Calculated properties

Task: estimate the rMS-RPBEl result for Sb substituting for Bi (site 2 of 2) in LiIrBi2O6 (R3) (1 in 6).
Answer: DOS near EF (about ±0.4 eV) 0.398 states/eV per atom

Task: estimate the DFT-r2SCAN result for IrCoNi₂Al₄ intermetallic (Pmm2) (remark: doubtful: the average over energy may be far from the value at the Fermi level itself, and can even change the other way).
Answer: DOS near EF (about ±0.4 eV) 0.449 states/eV per atom

Q: What does r2SCAN+rVV10 give for a Sn_Ga center in MnCu₂Ga intermetallic (P4/mmm) (1 out of 8)?
A: The DOS near EF (about ±0.4 eV) is 0.363 states/eV per atom, the spin polarization near the Fermi level is -4.20 %, the net spin magnetization integrated over the cell is 0.271 μ_B and the maximum site-projected spin moment is 3.656 μ_B.

Q: What does DFT-PBEsol give for the (110) surface of Sc3RhCo2 (P4/mmm) (8.8 Å film)?
A: The total magnetic moment per atom is 0.0 μB/atom.